* cesium mercury fluoride Cs$_2$HgF$_4$ (I4/mmm, no. 139), (001) slab, t$_{film}$ = 21.4 Å: HSE06 calculated E$_{gap}$ 3.83 eV
* tantalum molybdenum selenide TaMo$_3$Se$_8$ (Imm2, no. 44), Nb$_{\mathrm{Mo}}$ defect (site 2 of 2), site fraction 1/6: MACE-MPA-0 (machine-learned potential) (remark: doubtful: it includes the strain energy of another functional's geometry) substitution energy -0.36 eV
* thallium mercury selenide Tl$_2$Hg$_3$Se$_4$ (C2/c, no. 15), Va$_{\mathrm{Tl}}^{×}$ defect, 36-atom supercell, referenced to the pure elements: r2SCAN+SOC (remark: doubtful: it includes the strain energy of another functional's geometry) formation energy E$_f$ 1.67 eV
* Sc4InGa3N8 (P3m1), neutral N vacancy (site 8 of 8), 48-atom cell: rVV10 (remark: doubtful: the moment doesn't fit the electron count, so bands are partly filled on this k-mesh) cell spin magnetic moment 0.875 Bohr magnetons, highest spin magnetic moment among all atomic sites 0.105 Bohr magnetons